Simulation summary

DFT-LDA run on Sn3SO6, sheet, on the lattice of Pb3SO6 finished: effective mass of electrons = 0.58 mₑ
r²SCAN run on YScAlN3 (space group Imm2) finished: E_form = -1.7 eV/atom
GGA-PBE run on CdZnS2 (space group R3m), -0.8% uniaxial strain along [0001] finished: mh* (harmonic average over directions) = 0.350 mₑ
GGA-PBEsol run on ThCr2Si2-type BaNi2As2, biaxially strained by +0.75% in the (001) plane finished: V/N = 20 Å3/atom